Computed values

crystal; space group; case; method; remark; result
uncovered (0001) face of ruthenium; -; "surface Ru atom (bonded to 9 Ru, and to C and Hf of the adsorbate; 0.1 Å above the adsorbate-free surface's top heavy atom) beside reacted HfCp2Me2 (split into C11H13Hf (on Ru) and CH3 (on Ru)), adsorbed at an areal density of 0.99/nm²"; r2SCAN+rVV10; other products may be lower; "minimum bond distance r_min(Ru–Ru) 2.60 angstrom; maximum bond distance r_max(Ru–Ru) 2.76 angstrom; Ru–C bond length to the adsorbate 2.15 angstrom; Ru–Hf bond length to the adsorbate 2.72 angstrom"
the aqueous equilibrium [In(H2O)6]³⁺ + S2O3²⁻ ⇌ [In(S2O3)(H2O)5]⁺ + H2O; -; ligand, in any protonation state: thiosulfate; ωB97M-V/SMD//B3LYP-D4 with 12 explicit outer waters; "this method missed its lab check; the method's mean absolute error on like measurements is 1.8 log units; a structure keeps a stray imaginary mode"; "log10 of the association constant at 25 °C 4.1; ΔG°_rxn(25 °C) -23.1 kJ/mol"
Si; -; C–vacancy pair (C(Si)–V(Si)), spin-polarized, total moment 1 μB at charge state -1 and 0 μB at charge state -2; HSE06 + one-dimensional multiphonon theory; "the spin is unsure; such values missed their lab check badly, and real capture can be far faster"; "direct MPE electron capture cross section at 300 K (initial charge -1) 1.3e-16 cm²; direct MPE electron capture cross section at 150 K (initial charge -1) 1.4e-17 cm²; direct MPE electron capture cross section at 450 K (initial charge -1) 2.6e-16 cm²; direct multiphonon rate coefficient for electron capture at T = 300 K into the defect with initial charge q = -1 2.6e-09 cm³/s; activation energy of the electron capture cross-section near 300 K, charge state -1 0.06 eV"
amorphous Al2O3 on amorphous InGa3Zn2O8; -; "O atom (bonded to 1 Al at 1.75 Å, 1 Ga at 1.85 Å and 1 Zn at 1.97 Å; 3.9 Å from the defect's centre; 0.2 Å into the amorphous InGa3Zn2O8 from the interface) at an O vacancy with added 2 H (charge +2; 0.9 Å into the amorphous InGa3Zn2O8 from the interface) in a stack"; HSE06; "one small model of the interface; includes a wider rearrangement of the stack"; O IAO charge (ground state) -0.96 e
β-Si3N4; -; Al dopant on a Si site adjacent to antisite Si on the N sublattice (Al(Si)–Si(N)), charge +2, C1 symmetry, atom: the defect's Al, with 4 N as neighbours; r2SCAN; -; "largest wavenumber from the one-atom partial Hessian (rest of the lattice frozen) 567 cm^-1; middle principal Einstein frequency of the atom with the rest of the lattice held fixed 488 cm^-1; ν̃_E (softest axis, all other atoms fixed) 358 cm^-1"
Pt; Fm-3m; free-standing [100] nanowire (d = 0.63 nm), periodic cell containing 8 atoms; r2SCAN on rescaled PBEsol geometries; -; DOS at EF 2.03 states/(eV atom)
Ru(dmbd)(CO)2* on a-Al2O3 (7.2 OH per nm²), formed via Ru(dmbd)(CO)3 → Ru(dmbd)(CO)2* + CO; -; reaction Ru(dmbd)(CO)2* + H2 → RuH(CO)2(dmbd·H)*, 1.11 nm² supercell, gas pressure 10 Pa; transition-state theory on r2SCAN+rVV10; "not checked against measurements; a higher saddle may lie on the way; an unconfirmed saddle; from a constrained structure, not a true saddle; one patch of a glass that a learned potential made; the slab has a lower form"; "log₁₀ of the Arrhenius prefactor for the surface reaction starting from the adsorbed state, in s⁻¹, at 250 °C 10.2; log k (base 10, k in s⁻¹) for the surface reaction from the adsorbed state at 250 °C 0.8"
AlSb; -; P dopant on an Al site (P(Al)), charge state q = 0; r2SCAN; -; "distance between P and its 3 nearest Sb neighbours 2.72 angstrom; stretching force constant between phosphorus and each of its 3 nearest antimony atoms 2.9 eV/Å²; d(P–Sb) for the 4th nearest Sb atom 2.74 angstrom; bond-stretching force constant k between P and its 4th closest Sb atom 2.7 eV/Å²"
amorphous SiO2 with 4.1 OH/nm²; -; "reaction [C6H4N3]* + Hf(NMe2)4 → NMe2* + [C6H4N3]Hf(NMe2)3 (Hf(NMe2)4 = tetrakis(dimethylamido)hafnium) at a full inhibitor layer of benzotriazole (bound by benzotriazole + OH* → C6H4N3* + H2O; 2.1 per nm²), less one molecule per cell,, 1.45 nm² supercell, gas pressure 10 Pa"; transition-state theory on HSE06-D3(BJ)//r2SCAN+rVV10; "not checked against measurements; an unconfirmed saddle; one patch of a glass that a learned potential made; the reference layer relaxed to a lower form; the slab has a lower form; with estimated vibrations"; "log10(r_net / s⁻¹) per site at 150 °C, competing reactions neglected 2.7; log10(r_net / s⁻¹) per site at 250 °C, competing reactions neglected 1.4; log10(r_net / s⁻¹) per site at 350 °C, competing reactions neglected 0.6"
anatase TiO2 with 2 Sc for Ti and 1 O vacancy in 16 formula units; -; lowest arrangement found, stress-free, space group Pm; LDA; not checked against measurements; theoretical energy gap 2.27 eV
gaseous MnBr(CO)⁺; -; sextet, cation of: bromo(carbonyl)manganese; ωB97X-D3(BJ); -; "Mn–Br interatomic distance 2.244 angstrom; Mn–C interatomic distance 2.252 angstrom; ∠Br–Mn–C 179 degrees"
clean Co(0001) single-crystal surface; -; ordered monolayer of the phosphonic acid C11H25O4P (R-PO(OH)2 → RPO3H* + ½ H2, R = 11-hydroxyundecyl), 4.76 molecules/nm², 1 per cell; rev-vdW-DF2; "this kind of calculation missed its lab check; such tilts were far too large"; tail tilt angle θ from the surface normal 22 degrees
amorphous InGaZnO4 (a-InGaZnO4); -; "Zn atom (bonded to 5 O; 2.34 Å from the defect) at interstitial H (charge -1; as a hydroxyl; nearest metals Zn at 2.3 Å, Ga at 2.5 Å, Zn at 2.8 Å, Ga at 2.9 Å and Ga at 3.2 Å)"; r2SCAN; "not checked against measurements; a learned potential made the glass; it may ionize in a larger cell; metals trap two of the electrons, and in HSE06 such forms are almost never as stable as charge +1; includes a lasting rearrangement of the glass; without the cell's charged background, about 0.2 eV higher per unit of positive charge; with the core hole its sign may differ"; "Zn 1s BE shift (initial state only) vs. mean Zn BE of the defect-free film -0.07 eV; initial-state Zn 1s core-level binding energy shift relative to the same atom in the defect-free structure -0.19 eV"
Al2Ti; Cmmm; interstitial Al, with the a axis shorter than b; r2SCAN + transition-state theory with r2SCAN vibrations; "this method missed its lab check on diffusion in compounds; the barrier is too low for transition-state theory"; log₁₀ of the defect's own diffusivity parallel to a (cm²/s, not multiplied by defect concentration) at 300 °C -2.4
amorphous Ga2O3 (a-Ga2O3); -; "O atom (neighbours Ga at 1.92 Å (which has 5 O), Ga at 1.96 Å (3 O), Ga at 2.03 Å (5 O), Ga at 2.10 Å (5 O); 3.53 Å from the defect) at an O vacancy (charge 0; the missing O was bonded to 3 Ga; nearest metals Ga at 1.2 Å, Ga at 1.9 Å, Ga at 2.5 Å, Ga at 3.3 Å and Ga at 3.4 Å)"; r2SCAN with half a core hole; "such values missed their lab check; a learned potential made the glass; includes a lasting rearrangement of the glass"; "shift in the O K-edge absorption threshold with respect to the same atom without the defect 0.41 eV; O K-edge XANES centroid shift (same atom, with defect minus without) 0.16 eV"
gaseous NbO; -; name: niobium monoxide; ωB97X-D3(BJ); -; "ZPE 0.066 eV; harmonic vibrational frequency 1060 cm^-1"